Simulation summary

pristine (0001) face of the α polymorph of Al2O3, ordered monolayer of the sulfonic acid C4H10O3S (R-SO3H → RSO3* + H*, R = butyl, H* on a surface anion), 1-molecule cell, 5.11 molecules/nm²
functional: rev-vdW-DF2
remark: this kind of calculation missed its lab check
height of the monolayer's topmost atom above that of the uncoated surface, excluding hydrogen atoms: 7.3 angstrom